Computed values

Q: What does MACE-MPA-0 (machine-learned potential) give for tetragonal MnAu₂ (space group #139) (-1.5% isotropic strain within the (001) plane)?
A: The ΔE vs. the undeformed cell is 3.033 meV per atom and the mean in-plane stress σ_∥ (positive = tensile) is -1.824 GPa.

Task: estimate the DFT-PBE result for orthorhombic Li₂TiTeO₆ (space group #25).
Answer: mass per unit volume 4.004 g cm⁻³, mean nearest-neighbour (NN) spacing 1.877 angstrom, lattice parameter along the a axis 3.855 angstrom, unit-cell edge length b 7.754 angstrom, unit-cell parameter c 3.958 angstrom and average nearest-neighbor distance at the 5-coordinate Te site 1.917 angstrom

Task: estimate the DFT-r2SCAN result for a 2D form of ordered Bi₂Se₁.₅Te₁.₅ (remark: doubtful).
Answer: hole effective mass m_h* harmonically averaged over directions 0.582 m0

Task: estimate the rev-vdW-DF2 result for tetragonal NiO (space group #129).
Answer: E_f -0.6 eV atom⁻¹
In the lab, NiO (Fm-3m) shows a formation enthalpy of -239.7 kJ/mol, or -1.242 eV/atom (298.15 K).

Q: What does MACE-MPA-0 (machine-learned potential) give for monoclinic Fe₂CoPdNi₄ (space group #12) (+1.5% strain applied along the [010] axis)?
A: The volume per atom is 12 Å3/atom.

Q: What does PBE+D4+U give for trigonal ordered Ba₀.₅Sr₀.₅Si₂ (space group #164)?
A: The near-Fermi-level density of states (DOS, window half-width ≈ 0.2 eV) is 0.288 states/eV per atom.

Q: What does DFT-r2SCAN give for CsFeBr4 (space group P4/mmm)?
A: The maximum spin magnetic moment on a single atom is 3.789 μB.

Q: What does DFT-PBE give for tetragonal Hf₂SnSiO₈ (space group #119) (+2% isotropic strain within the (100) plane)?
A: The computed minimum direct band gap is 3.024 eV.

Task: estimate the DFT-PBE result for trigonal ordered HfS₁.₅Se₀.₅ (space group #156) (+1.5% isotropic strain within the (0001) plane).
Answer: hole effective mass m_h* harmonically averaged over directions 0.313 m0

Task: estimate the DFT (LDA) result for MoReS3Se (space group P3m1).
Answer: near-Fermi-level density of states (DOS, window half-width ≈ 0.2 eV) 0.600 states/eV per atom and maximum spin magnetic moment on a single atom 0.000 μB

Task: estimate the DFT-PBEsol result for orthorhombic Fe₂PtNi (space group #25) (-0.5% isotropic strain within the (010) plane).
Answer: lattice parameter along the a axis 2.592 angstrom, unit-cell edge length b 4.190 angstrom, unit-cell parameter c 4.456 angstrom, mass per unit volume 12.54 g cm⁻³, mean nearest-neighbour (NN) spacing 2.525 angstrom and minimum distance from Fe to its nearest neighbors 2.496 angstrom

Task: estimate the DFT-PBEsol result for orthorhombic NbPtSi₂ (space group #47).
Answer: mass per unit volume 9.955 g cm⁻³, mean nearest-neighbour (NN) spacing 2.651 angstrom, lattice parameter along the a axis 3.238 angstrom, unit-cell edge length b 4.199 angstrom, unit-cell parameter c 4.223 angstrom and average nearest-neighbor distance at the 12-coordinate Nb site 2.763 angstrom